At the optB88-vdW//rev-vdW-DF2 level, SiF3I on the Si-terminated (10-12) surface of NbSi2 (remark: the same calculation in rev-vdW-DF2 missed its lab check) shows a chemisorption or physisorption energy (negative if bound) of -0.39 eV and a formation energy with HF(g), SiH4(g), HI(g) and H2(g) as reference species of -4.99 eV.

According to ωB97M(2) with measured sublimation enthalpies, the reaction Ru(cod)(CO)3(g) + 1/9 (CH3)3CNH2(g) → Ru(s) + 59/18 CH3CCH(g) + 3/2 CO2(g) + 1/9 HCN(g) (cod: 1,5-cyclooctadiene) (remark: the same calculation in ωB97M-V missed its lab check) has a ΔH_rxn(298 K) of 4.92 eV.

According to HSE06 on r²SCAN geometries, an In atom (neighbours O at 2.11, 2.11, 2.17, 2.19 and 2.34 Å; H at 2.38 Å; nearest metal Ga at 2.84 Å; 2.38 Å from the defect) at interstitial H (charge 0; as H on metal; nearest metals Zn at 1.8 Å, In at 2.4 Å, Zn at 2.6 Å, In at 2.7 Å and Zn at 2.8 Å) in amorphous InGaZnO4 of low density (5.24 g/cm³) (remark: a learned potential made the glass; the structure isn't a minimum in HSE06; this form is never the stable one in HSE06) has a l = 0 component of the spin population in the atom's PAW augmentation sphere of -0.002 electrons, a p contribution to the atom's net spin in its projector augmented-wave (PAW) sphere of 0.003 electrons and a d-orbital spin population in the atom's PAW sphere of 0.006 electrons.

At the r²SCAN+rVV10 level, W on N's site in free-standing monolayer h-BN (remark: the conduction band edge is a weakly bound state; such values missed their lab check) shows a (+1/0) defect level below the bottom of the conduction band of 4.95 eV and a (0/-1) defect level below the bottom of the conduction band of 1.71 eV.

According to rev-vdW-DF2 on r²SCAN+rVV10 geometries, single Mo atom on freestanding pristine monolayer GaS (remark: not checked against measurements; the top is a crossing of two electronic states; the highest hop lies on one face, not in the crossing; assumes that the spin changes freely) has an energy barrier for passing through the monolayer from its lowest-energy site of 2.64 eV.

At the RPBE//r²SCAN+rVV10 level, the removal of one surface atom as IrH(g) on Ir(111) surface carrying 15.7 adsorbed hydrogen atoms per nm², with no termination before adsorption (surface area of 0.76 nm² per cell) (remark: not checked against measurements; an upper bound) shows an E_rem, lowest value among the sites found, any ligands sourced from the surface of 6.02 eV.

According to r²SCAN molecular dynamics, the recoil ejection of MoO from the surface of monolayer of MoS2, then modified (S replaced by O: 2.9 per nm²) (kick along the outward normal to the group MoO as a whole with ligands that it shared with its neighbours, which has 4 Mo-S, 1 Mo-O and 2 O-Mo bonds to the surface and whose Mo lies 1.66 Å below the highest atom, 1.40 nm² cell at 0 K) (remark: not checked against measurements; it probably has to squeeze past another atom; the threshold for a recoil of one of its atoms alone could be quite different) has a threshold recoil energy (at which the Mo leaves as MoO2) of 18.8 eV.

At the transition-state theory on HSE06-D3(BJ)//r²SCAN+rVV10 level, the reaction O-H* + MoCl5 → O-MoCl4* + HCl at a full inhibitor layer of acetic acid (bound by AcOH + OH* → C2H3O2* + H2O; 5.6 per nm²), less one molecule per cell, on Cu2O(100) with 5.6 bridging OH per nm² (a model of copper's native oxide) (1.43 nm² cell, gas at 10 Pa) (remark: not checked against measurements; an unconfirmed saddle; with estimated vibrations) shows an Arrhenius activation energy of the reaction from the adsorbed state at 400 °C of 1.29 eV, a log10 of the first-order rate constant for reaction of the adsorbed species, in s⁻¹, at 400 °C of 3.6 and a log10 of the reactive sticking coefficient at 400 °C of -2.8.

According to r2SCAN meta-GGA, a Ga atom (neighbours O at 1.83, 1.84 and 1.90 Å; nearest metal Zn at 2.72 Å; 1.83 Å from the defect) with the most spin in its sphere at an O vacancy (charge +1; the missing O was bonded to 1 Ga and 3 Zn; nearest metals Ga at 1.8 Å, Zn at 2.3 Å, Zn at 2.3 Å, Zn at 2.4 Å and Zn at 3.5 Å) in amorphous Ga-Zn oxide (Ga:Zn = 1:5) (remark: a learned potential made the glass; this form is never the stable one in HSE06) has a l = 0 component of the spin population in the atom's PAW augmentation sphere of 0.087 electrons, a p contribution to the atom's net spin in its projector augmented-wave (PAW) sphere of 0.099 electrons and a d-orbital spin population in the atom's PAW sphere of 0.007 electrons.

According to CCSD(T)//ωB97X-D3(BJ), the gas-phase dissociation Ir(EtCp) → Ir + EtCp (remark: not checked against measurements; some of this molecule's thresholds have a large triples correction; includes a large, rough spin-orbit shift) has a BDE at 0 K of 3.10 eV.

According to r²SCAN+rVV10, a P atom (bonded to 3 H, and to Hf of the surface) of intact adsorbed PH3 on bare monoclinic HfO2(-111) (coverage 0.76 per nm²) has a P-H bond distance of 1.41 Å, a P–Hf bond length to the surface of 2.83 Å and a height along the surface normal, measured from the adsorbate-free slab's topmost heavy atom of 1.7 Å.

At the PW6B95-D3(BJ)//ωB97X-D3(BJ) level, the product complex for the gas-phase ligand-exchange reaction HfF4 + Si2H6 → HfHF3 + SiH3SiH2F (total electron spin 0) (remark: not checked against measurements) shows a relative enthalpy at 298 K (vs. separated reactants) of 53.7 kJ/mol.